Crystal; Case; Theory; Remark; Thermochemical threshold energy at 0 K [eV]
gas-phase dissociative ionization e⁻ + Se(SiMe3)Cl → Se(SiMe3) + Cl⁺ + 2 e⁻; -; B2GP-PLYP-D3(BJ)//ωB97X-D3(BJ); not checked against measurements; 15.45
dissociative electron ionisation of an isolated PdS molecule into Pd⁺, neutral S and 2 outgoing electrons; -; r2SCAN-D4//ωB97X-D3(BJ); "not checked against measurements; includes a large, rough spin-orbit shift"; 11.65
gas-phase electron-impact dissociative ionization Al(NH2)3 + e⁻ → NH2⁺ + Al(NH2)2 + 2e⁻; -; ωB97M-V//ωB97X-D3(BJ); not checked against measurements; 15.81
the gas-phase dissociative electron attachment e⁻ + MnOCl → MnO + Cl⁻; -; PBE0-D3(BJ)//ωB97X-D3(BJ); not checked against measurements; 0.20
dissociative electron attachment to gas-phase ReOCl2 yielding ReCl2⁻ + O; -; PBE0-D3(BJ)//ωB97X-D3(BJ); not checked against measurements; 4.24
gas-phase dissociative ionization e⁻ + Htfac → CH3C(O)CHCCF3 + OH⁺ + 2 e⁻; parent molecule: trifluoroacetylacetone (enol); B2GP-PLYP-D3(BJ)//ωB97X-D3(BJ); this method's mean absolute error is over its lab check's limit; 18.07
gas-phase ion-pair formation e⁻ + Si(OMe)3(StBu) → Si(OMe)3⁺ + StBu⁻ + e⁻; -; r2SCAN-D4//ωB97X-D3(BJ); not checked against measurements; 8.11
the gas-phase dissociative ionization e⁻ + NiCp2 → NiCp⁺ + Cp + 2 e⁻; -; PBE0-D3(BJ)//ωB97X-D3(BJ); not checked against measurements; 10.25